DFT results

Rb2TlPt3Ir3B7N7Te12 [P3] by HSE -> computed VBM–CBM gap 0.49 eV
Ti3Au2C2 [R-3m] by r²SCAN -> crystallographic density D_x 9.91 g cm⁻³, energy relative to competing phases -2 meV per atom, cohesive energy 5.93 eV/atom, DOS at E_F 0.51 per eV per atom
Hf2ZrPbB5 [P-6m2] by r²SCAN, for its lowest face -> surface formation energy per unit area 0.24 J/m^2, WF 4.55 eV
SrGeTeO6 [P312] by r²SCAN -> crystallographic density D_x 5.25 g cm⁻³, energy relative to competing phases -62 meV per atom, cohesive energy 4.74 eV/atom
K3Ti8O8N4 [P-3m1] by r²SCAN -> heat of formation -2.51 eV/atom
BiAlTe2 [P-3m1], (01-13) surface plane by r²SCAN+rVV10 (remark: perhaps lowered by a distortion) -> surface formation energy 0.20 J/m^2
Zr3NbAs4 [Pm-3m] by r²SCAN -> bulk modulus B_0 120 GPa
Bi14RuO24 [I-4] by r²SCAN (remark: the magnetic order is undecided) -> highest magnetic moment on any atom 0.77 Bohr magnetons, net magnetization 0.03 T, energy change from FM to the most stable non-FM ordering 0.0 meV per magnetic atom
Ti7V2Sn2C8 [P-3m1] by r²SCAN -> average volume per atom 11.7 Å³ per atom
K2LaIn3B4SbN4 [P3m1] by r²SCAN -> average volume per atom 24.2 Å³ per atom
Mo3Pd25In4 [P4mm] by r²SCAN -> modulus of rigidity 64 GPa, tensile modulus 171 GPa
NaLa4GaS8 [I-4] by HSE -> computed lowest direct bandgap 1.67 eV
Rb2PbTe2 [Ibam], (211) surface plane by r²SCAN -> surface formation energy 0.15 J/m^2
Ti5AlSn3 [Pnma] by r²SCAN -> crystallographic density D_x 6.08 g cm⁻³, cohesive energy 4.45 eV/atom, DOS at E_F 0.56 per eV per atom
GaGeSe [R-3m] by r²SCAN -> average volume per atom 24.9 Å³ per atom
Ga4Sb2O9 [Pbam] by DD-RSH-CAM with spin-orbit coupling -> computed VBM–CBM gap 4.99 eV